First-principles data

[r²SCAN+rVV10] ordered Hf0.5Zr0.5WS4 [No. 12]: density of electronic states g(E) within roughly 0.4 eV on either side of the Fermi level = 0.465 states/eV per atom
[GGA-PBEsol] RhS2 [No. 205]: density of electronic states g(E) within roughly 0.4 eV on either side of the Fermi level = 0.705 states/eV per atom
[GGA-PBEsol] TaNbN2 [P-6]: density of electronic states g(E) within roughly 0.4 eV on either side of the Fermi level = 0.132 states/eV per atom
[GGA-PBE] Ta3AlC2 MAX phase, +1.2% equibiaxial strain in (10-10): density of electronic states g(E) within roughly 0.4 eV on either side of the Fermi level = 0.209 states/eV per atom, strain energy Es = 5.310 meV atom⁻¹, average in-plane stress (tensile positive) = 5.323 GPa
[rev-vdW-DF2] GaB5N4P2 [No. 38]: density of electronic states g(E) within roughly 0.4 eV on either side of the Fermi level = 0.157 states/eV per atom
[DFT-LDA] ScSn2 [No. 141]: density of electronic states g(E) within roughly 0.4 eV on either side of the Fermi level = 0.500 states/eV per atom
[LAK] ZrNbN2 [No. 164]: density of electronic states g(E) within roughly 0.4 eV on either side of the Fermi level = 0.404 states/eV per atom
[GGA-PBE] AuCu5Sn6 [No. 12], +1.5% equibiaxial strain in (010): density of electronic states g(E) within roughly 0.4 eV on either side of the Fermi level = 0.389 states/eV per atom, strain energy Es = 2.751 meV atom⁻¹, average in-plane stress (tensile positive) = 1.490 GPa
[r²SCAN] CoNi4Si10 [No. 87], strained +1.5% in shear between [001] and [100]: density of electronic states g(E) within roughly 0.4 eV on either side of the Fermi level = 0.197 states/eV per atom, strain energy Es = 1.052 meV atom⁻¹, shearing stress = 1.810 GPa
[GGA-PBEsol] Mn3CuZn4 [Im-3m]: density of electronic states g(E) within roughly 0.4 eV on either side of the Fermi level = 0.509 states/eV per atom, highest spin moment of any atom = 3.085 μ_B
[revTPSS] NbWAl10 [No. 149] (remark: doubtful): density of electronic states g(E) within roughly 0.4 eV on either side of the Fermi level = 0.307 states/eV per atom
[GGA-PBE] SrV2C2 [No. 99], (110)-layered antiferromagnetic order: density of electronic states g(E) within roughly 0.4 eV on either side of the Fermi level = 0.742 states/eV per atom, highest spin moment of any atom = 0.000 μ_B, total energy referenced to the ferromagnetically initialised calculation = 2.70 meV per V atom
[GGA-PBEsol] θ-Al2Cu: density of electronic states g(E) within roughly 0.4 eV on either side of the Fermi level = 0.335 states/eV per atom
[GGA-PBEsol] NaNbOH3 [No. 2], under an applied pressure of 6 GPa: density of electronic states g(E) within roughly 0.4 eV on either side of the Fermi level = 0.243 states/eV per atom
[GGA-PBEsol] ordered Ta0.125Nb0.875N [No. 25], [010] axis strained uniaxially by +1.5%: density of electronic states g(E) within roughly 0.4 eV on either side of the Fermi level = 0.197 states/eV per atom, strain energy Es = 3.904 meV atom⁻¹, axial stress under uniaxial loading (tensile positive) = 8.492 GPa
[revPBE] W6ZnSiSe6 [P-6], at 9 GPa: density of electronic states g(E) within roughly 0.4 eV on either side of the Fermi level = 0.297 states/eV per atom